{"compound": "Ag2HgSnTe3S", "space_group": "Cm", "method": "r2SCAN+rVV10", "m_e* at 15° from the (100) plane normal [m_e]": 0.10, "b-axis electron effective mass [m_e]": 0.10, "electron m* at 15° relative to the c axis [m_e]": 0.16}
{"compound": "C4H20MnN4O18V6", "space_group": "P-1", "method": "r2SCAN+U+rVV10", "electron effective mass m_e* at 2° from a [m_e]": 1.2, "electron effective mass at 18° from c* [m_e]": 6.5, "electron effective mass at 8° from the normal to the ac plane [m_e]": 23}
{"compound": "RbPd(SO4)2", "space_group": "P-1", "method": "r²SCAN", "electron effective mass m_e* at 6° from a [m_e]": 1.8, "m_e* (28° from [1−1−1]) [m_e]": 14, "m_e* (11° from [01−1]) [m_e]": 27}
{"compound": "C4H12N6NiS2", "space_group": "P2_1/c", "method": "r2SCAN+rVV10", "m_e* at 6° from the (100) plane normal [m_e]": 2.1, "electron m* at 6° relative to the c axis [m_e]": 3.5, "b-axis electron effective mass [m_e]": 9.8}
{"compound": "CsCrW2O8", "space_group": "P-3m1", "method": "r2SCAN+U", "effective mass of conduction electrons within the a–b plane [m_e]": 2.2}
{"compound": "Li3Mn3CrO8", "space_group": "C2/m", "method": "r2SCAN+U", "b-axis electron effective mass [m_e]": 1.0, "electron effective mass along a [m_e]": 3.2}
{"compound": "CaPtCl6", "space_group": "C2/c", "method": "r2SCAN+rVV10", "m_e* (19° from [10−1]) [m_e]": 2.5, "b-axis electron effective mass [m_e]": 2.8, "m_e* (17° from [101]) [m_e]": 4.9}
{"compound": "BaMnSe2", "space_group": "P21/c", "method": "r2SCAN+rVV10", "b-axis electron effective mass [m_e]": 1.2, "electron m* at 14° relative to the c axis [m_e]": 1.7, "m_e* at 14° from the (100) plane normal [m_e]": 2.6}
{"compound": "LaCe2CuN4", "space_group": "Cmcm", "method": "r²SCAN", "electron effective mass along a [m_e]": 6.2, "b-axis electron effective mass [m_e]": 12, "electron effective mass along the c axis [m_e]": 14}
{"compound": "CePuBr6", "space_group": "C2/m", "method": "r2SCAN+rVV10", "m_e* (3° from [101]) [m_e]": 12, "m_e* (3° from [10−1]) [m_e]": 40}
{"compound": "Y3O3Te", "space_group": "R-3", "method": "r²SCAN", "effective mass of conduction electrons within the a–b plane [m_e]": 0.54, "electron effective mass along the c axis [m_e]": 2.5}
{"compound": "KNaAs3", "space_group": "Fmmm", "method": "r2SCAN+rVV10", "electron effective mass along the c axis [m_e]": 0.18, "electron effective mass along a [m_e]": 0.33, "b-axis electron effective mass [m_e]": 2.4}
{"compound": "CsLaCdTe3", "space_group": "Cmcm", "method": "r2SCAN+rVV10", "electron effective mass along a [m_e]": 0.36, "electron effective mass along the c axis [m_e]": 1.1, "b-axis electron effective mass [m_e]": 1.8}
{"compound": "Cs2TcOF5", "space_group": "I4mm", "method": "r²SCAN", "effective mass of conduction electrons within the a–b plane [m_e]": 7.5, "electron effective mass along the c axis [m_e]": 11}
{"compound": "Sr2GeSe4", "space_group": "P2_1", "method": "r2SCAN+rVV10", "electron m* at 2° relative to the c axis [m_e]": 0.54, "b-axis electron effective mass [m_e]": 0.66, "m_e* at 2° from the (100) plane normal [m_e]": 8.8}
{"compound": "zinc tetracyanonickelate(II)", "space_group": "P4_2/mcm", "method": "r²SCAN", "effective mass of conduction electrons within the a–b plane [m_e]": 2.2, "electron effective mass along the c axis [m_e]": 7.9}
{"compound": "mercury(II) orthoborate", "space_group": "R-3c", "method": "r2SCAN+rVV10", "effective mass of conduction electrons within the a–b plane [m_e]": 1.1, "electron effective mass along the c axis [m_e]": 2.1}
{"compound": "SrCu(HF2)F4", "space_group": "P-1", "method": "r²SCAN", "m_e* (14° from [1−10]) [m_e]": 4.3, "m_e* (13° from [10−1]) [m_e]": 9.6}
{"compound": "NaLiNpSe3", "space_group": "P2_1/m", "method": "r2SCAN+rVV10", "b-axis electron effective mass [m_e]": 4.6, "electron effective mass along [101] [m_e]": 36}
{"compound": "Li4ScPu3Se8", "space_group": "R-3m", "method": "r²SCAN", "effective mass of conduction electrons within the a–b plane [m_e]": 5.0, "electron effective mass along the c axis [m_e]": 28}
{"compound": "YHfCoAs2", "space_group": "P6_3mc", "method": "r²SCAN", "effective mass of conduction electrons within the a–b plane [m_e]": 0.50, "electron effective mass along the c axis [m_e]": 0.66}
{"compound": "Ca5Si2N6", "space_group": "C2/c", "method": "r²SCAN", "b-axis electron effective mass [m_e]": 0.43, "m_e* at 4° from the (100) plane normal [m_e]": 0.56, "electron m* at 4° relative to the c axis [m_e]": 0.60}
{"compound": "SrAg2P4O12", "space_group": "P4/nbm", "method": "r²SCAN", "effective mass of conduction electrons within the a–b plane [m_e]": 0.52, "electron effective mass along the c axis [m_e]": 0.47}
{"compound": "LiCaPdF6", "space_group": "P4_2nm", "method": "r²SCAN", "effective mass of conduction electrons within the a–b plane [m_e]": 3.6}